Calculated properties

[hybrid DFT (HSE06)] Nb3O7F (Cm): volume = 14.4 Å³/atom
[DFT (r2SCAN)] Zn3BeAl8O16 (P63mc): volume = 9.2 Å³/atom
[DFT (r2SCAN)] Ca2Cu3Zn8Al6 (Cmcm): shear modulus = 64 GPa, Young's modulus = 154 GPa
[DFT (r2SCAN)] Hf2TiN3 (I4/mmm): density = 11.21 g/cm³, energy above competing phases = 31 meV/atom, cohesive energy = 7.19 eV/atom, states at Fermi level = 0.34 per eV per atom
[hybrid DFT (HSE06)] RbNa2Sc(PO4)2 (P-3m1): calculated least direct gap = 6.33 eV
[DFT (r2SCAN)] MgCu2Sn (Fm-3m): volume = 15.9 Å³/atom
[r²SCAN+rVV10] rhombohedral perovskite CsGeI3: static dielectric constant = 17.1
[strained cells' levels (r²SCAN, without spin-orbit coupling)] LuAgMgTe3 (P63mc), temperature: 600, bands: hse06, carriers: electrons, doping: 19: electrons' deformation potential = 0.8 eV